First-principles data

With optB88-vdW//r2SCAN+rVV10, we obtain for the reaction Ru(C6H6)(chd·H)* + H2 → RuH(C6H6)(chd·H)* + H* (with that H on an atom that held the fragment) on amorphous HfO2 with 6.7 OH per nm², carrying the product of O-H* + Ru(C6H6)(chd) → O-Ru(C6H6)(chd·H)* (1.19 nm² cell) (remark: not checked against measurements; one patch of a glass that a learned potential made) a reaction energy to the adsorbed products, relative to the separated reactants of 0.62 eV. Calculations on the reaction Ru(tmm)(CO)3 → Ru(tmm)(CO)2* + CO* (Ru(tmm)(CO)3 = tricarbonyl(trimethylenemethane)ruthenium) at a full inhibitor layer of 1,2,4-triazole (bound by triazole → C2H2N3* + ½ H2; 5.4 per nm²) on bare Cu(111) (1.48 nm² cell) with rev-vdW-DF2//r2SCAN+rVV10 (remark: not checked against measurements; the inhibitors move aside, over an unknown barrier) yield a reaction energy to the adsorbed products, relative to the separated reactants of -0.06 eV.